Simulation summary

Task: estimate the HSE06 result for O1 Pt1 in Fm-3m.
Answer: density of electronic states g(E) within roughly 0.2 eV on either side of the Fermi level 0.440 states/eV per atom and Fermi velocity averaged over the Fermi surface 10.02 10⁵ m/s

Task: estimate the PET-OMat-S (machine-learned potential) result for Ni2 Pt2 Ru1 Si5 in P4mm.
Answer: lowest zone-centre optic mode frequency (negative when imaginary) 21.77 cm-1